Calculated properties

Compound & System & Method & Remark & Result \\
\hline
amorphous Ga-Zn oxide (Ga:Zn = 1:5) & O atom (bonded to 1 Ga and 3 Zn; 2.82 Å from the defect) at an O vacancy with one H 2.6 Å away (charge -1; as H on metal; the missing O was bonded to 1 Ga and 2 Zn; the metals nearest to the vacant site are Zn at 1.4 Å, Zn at 1.5 Å, Zn at 1.8 Å, Ga at 2.5 Å and Zn at 2.9 Å) & LAK on r²SCAN geometries & such values missed their lab check; a learned potential made the glass; it may ionize in a larger cell; metals trap two of the electrons, and in HSE06 such forms are almost never as stable as charge +1 & quadrupole coupling C_Q of ¹⁷O -2.22 MHz \\
a-InGaO (In:Ga = 2:1) & O atom (bonded to 3 In and 1 Ga; 3.84 Å from the defect) at an O vacancy (charge +2; the missing O was bonded to 3 In; nearest metals In at 2.2 Å, In at 2.3 Å, In at 2.5 Å, In at 3.4 Å and In at 3.4 Å) & r²SCAN & such values missed their lab check; a learned potential made the glass & quadrupole coupling C_Q of ¹⁷O -2.57 MHz; field-gradient asymmetry η 0.35 \\
a-GaZnO (Ga:Zn = 5:1) & O atom (bonded to 2 Ga and 1 Zn; 2.48 Å from the defect) at interstitial H (charge -1; as H on metal; nearest metals Ga at 1.6 Å, Ga at 2.1 Å, Ga at 2.5 Å, Ga at 3.0 Å and Ga at 3.7 Å) & r²SCAN & such values missed their lab check; a learned potential made the glass; usually not the lowest form at this charge; includes a lasting rearrangement of the glass & quadrupole coupling C_Q of ¹⁷O 5.13 MHz; field-gradient asymmetry η 0.39 \\
amorphous In-Zn oxide (In:Zn = 1:5) & O atom (bonded to 4 Zn; 3.04 Å from the defect) at an O vacancy holding one H (charge +1; as H on metal; the missing O was bonded to 2 In and 2 Zn; nearest metals Zn at 2.0 Å, Zn at 2.0 Å, In at 2.2 Å, In at 2.9 Å and Zn at 3.2 Å) & r²SCAN & such values missed their lab check; a learned potential made the glass; the sign means little, as η is near 1 & quadrupole coupling C_Q of ¹⁷O -1.38 MHz; field-gradient asymmetry η 0.91 \\
amorphous In-Ga-Zn oxide (In:Ga:Zn = 2:1:3) & O atom (bonded to 1 In and 2 Ga; 3.89 Å from the defect) at an O vacancy holding one H (charge -1; as H on metal; the missing O was bonded to 3 In and 1 Zn; nearest metals In at 2.0 Å, In at 2.1 Å, Zn at 2.4 Å, Zn at 3.2 Å and Zn at 3.2 Å) & HSE06 on r²SCAN geometries & such values missed their lab check; a learned potential made the glass; it may ionize in a larger cell; metals trap two of the electrons, and in HSE06 such forms are almost never as stable as charge +1; includes a lasting rearrangement of the glass & quadrupole coupling C_Q of ¹⁷O 5.47 MHz \\
amorphous 2:1:2 indium-gallium-zinc oxide & O atom (bonded to 2 In and 1 Ga; 2.71 Å from the defect) at interstitial H (charge -1; as a hydroxyl; nearest metals Zn at 2.4 Å, In at 2.5 Å, Zn at 2.6 Å, Zn at 3.0 Å and In at 3.0 Å) & r²SCAN & such values missed their lab check; a learned potential made the glass; it may ionize in a larger cell; metals trap two of the electrons, and in HSE06 such forms are almost never as stable as charge +1; includes a lasting rearrangement of the glass & quadrupole coupling C_Q of ¹⁷O 5.23 MHz; field-gradient asymmetry η 0.33 \\
a-GaZnO (Ga:Zn = 1:2) & O atom (bonded to 4 Zn; 3.31 Å from the defect) at interstitial H (charge -1; as a hydroxyl; nearest metals Zn at 2.4 Å, Zn at 2.6 Å, Zn at 2.6 Å, Zn at 2.6 Å and Zn at 2.7 Å) & LAK on r²SCAN geometries & such values missed their lab check; a learned potential made the glass; metals trap two of the electrons, and in HSE06 such forms are almost never as stable as charge +1; includes a lasting rearrangement of the glass & quadrupole coupling C_Q of ¹⁷O 1.42 MHz \\
a-InZnO (In:Zn = 2:1) & O atom (bonded to 2 In and 1 Zn; 1.77 Å from the defect) at interstitial H (charge -1; as a hydroxyl; nearest metals In at 2.6 Å, In at 2.8 Å, In at 2.8 Å, In at 2.8 Å and In at 3.2 Å) & r²SCAN & such values missed their lab check; a learned potential made the glass; it may ionize in a larger cell; metals trap two of the electrons, and in HSE06 such forms are almost never as stable as charge +1; includes a lasting rearrangement of the glass & quadrupole coupling C_Q of ¹⁷O -3.63 MHz; field-gradient asymmetry η 0.77 \\